DFT results

Zr2Ta2WC5 (space group Cm), neutral vacant carbon site (site 3 of 5), 30-atom cell, from the pure elements / r²SCAN / E_form 1.07 eV
Ba5Ca (space group Amm2), neutral vacant calcium site, 36-atom cell, Ca-rich / PET-OMat-S (machine-learned potential) / E_form 0.64 eV
PdAuO2 (space group P63/mmc), neutral Pd-on-Au antisite, 32-atom cell, from the pure elements / LAK (remark: doubtful: it includes the strain energy of another functional's geometry) / E_form -0.49 eV
La3Ni2N3P2 (space group I4/mmm), neutral vacant nitrogen site (next to 1 P), 50-atom cell, from the pure elements / r²SCAN / E_form 2.14 eV
Ba2Au3Si (space group Pmm2), neutral O interstitial, 24-atom cell, from the pure elements / TM (remark: doubtful: it includes the strain energy of another functional's geometry) / E_form -4.15 eV
Ti4GaAlN2 (space group P-6m2), neutral vacant titanium site (site 1 of 2), 32-atom cell, from the pure elements / r²SCAN / E_form 3.60 eV
TiSiC2 (space group P-4m2), neutral Ti-on-Si antisite, 32-atom cell, from the pure elements / MS2 (remark: doubtful: it includes the strain energy of another functional's geometry) / E_form 0.36 eV
Au7GaSn2Sb2 (space group I4/mmm), neutral antisite gallium on the gold sublattice (10-fold site), 24-atom cell, from the pure elements / BEEF-vdW (remark: doubtful: it includes the strain energy of another functional's geometry) / E_form -0.10 eV